Zr$_{5}$FeAu$_{2}$ (P4mm) was studied in DFT (r2SCAN), where its ΔE$_{f}$ equals -0.33 eV per atom.

NiNb2O6 (P42/mnm) was studied in spin-polarised G₀W₀@HSE06 (with r2SCAN+U's spin-orbit coupling added), where its conduction-band-edge exchange splitting ΔE$_{ex}$ (G₀W₀/HSE06 + SOC) equals 0.00 eV, its G0W0(HSE06) quasiparticle gap including SOC equals 3.81 eV and its energy of the lowest unoccupied d state above the CBM (G0W0 on HSE06, with SOC) equals 0.00 eV.

AuGeP (R3m) was studied in hybrid DFT (HSE06), where its calculated bandgap equals 1.21 eV.

Y$_{2}$Ga$_{4}$Ge$_{3}$ (Cm) (no spin) was studied in DFT (r2SCAN), where its density ρ equals 6.17 g/cm³, its crystal binding energy relative to isolated atoms equals 3.98 eV per atom and its D(E$_{F}$) equals 0.263 per eV per atom.

Within PBEsol+DMFT at 600 K, paramagnetic, CaFeO$_{2}$ (R$\bar{3}$m) is found to have a largest DMFT instantaneous local moment m$_{inst}$ along the spin quantisation axis of 3.89 μB, a largest long-lived local moment along one axis in paramagnetic DMFT of 3.87 μB and an E$_{g}$ (DMFT, paramagnetic) of 3.4 eV.

Within DFT (r2SCAN), HfV$_{2}$C (P4/nmm) is found to have a maximum on-site magnetic moment of 1.03 μB, a μ_0M_s of 0.00 T and an absolute spin polarisation at the Fermi level of 0.00 %.

W$_{2}$NiC$_{2}$ (Imm2) was studied in DFT (r2SCAN) (remark: the magnetic order is undecided), where its maximum on-site magnetic moment equals 0.72 μB, its μ_0M_s equals 0.07 T, its absolute spin polarisation at the Fermi level equals 10 % and its FM stabilisation energy against the most favourable competing order equals 0.0 meV per magnetic atom.

W2Ga (Cmcm) was studied in DFT (r2SCAN), where its density ρ equals 14.71 g/cm³, its crystal binding energy relative to isolated atoms equals 6.08 eV per atom and its D(E$_{F}$) equals 0.325 per eV per atom.

Fe$_{2}$TcO$_{5}$ (C2/c) was studied in r2SCAN+U, where its magnetization M equals 0.00 μB per atom.

Within DFT (r2SCAN), a (0001)-oriented MnCo$_{2}$Al$_{4}$ surface (R$\bar{3}$m) is found to have a work function φ of 4.10 eV.

Er$_{7}$Mn$_{8}$O$_{24}$ (Pm) was studied in r2SCAN+U, where its density ρ equals 7.75 g/cm³, its E$_{hull}$ (compound itself excluded from the hull) equals 60 meV/atom and its D(E$_{F}$) equals 0.08 per eV per atom.

GaV2O6 (Cm) was studied in r2SCAN+U, where its density ρ equals 3.97 g/cm³ and its E$_{hull}$ (compound itself excluded from the hull) equals 79 meV/atom.

K$_{2}$Fe$_{5}$Ge$_{6}$O$_{19}$(OH)$_{3}$ (P3) was studied in r2SCAN+U, where its density ρ equals 4.93 g/cm³ and its E$_{hull}$ (compound itself excluded from the hull) equals 44 meV/atom.

La$_{3}$Co$_{4}$Ge$_{4}$ (I4/mmm) was studied in DFT (r2SCAN), where its maximum on-site magnetic moment equals 1.26 μB, its μ_0M_s equals 0.00 T, its absolute spin polarisation at the Fermi level equals 0.00 % and its FM stabilisation energy against the most favourable competing order equals -27 meV per magnetic atom.

Within PET-MAD, harmonic, on a structure that the potential relaxed and DFT didn't, ZnScNb$_{2}$N$_{5}$ (Cm) is found to have a lowest zone-center optical phonon frequency (MLIP, imaginary shown as negative) of -71 cm^-1, a highest Γ-point phonon frequency without LO-TO splitting (machine-learning potential) of 799 cm^-1, a lowest phonon frequency at cell-doubling wavevectors from a machine-learning potential (negative if imaginary) of -73 cm^-1, a largest imaginary phonon frequency from a machine-learning potential (given as negative, 0 if none) of -73 cm^-1 and an upper limit of the phonon spectrum predicted by an ML potential of 826 cm^-1.

Within DFT (r2SCAN), CaTiC (P4/nmm) is found to have a ΔE$_{f}$ of -0.22 eV per atom.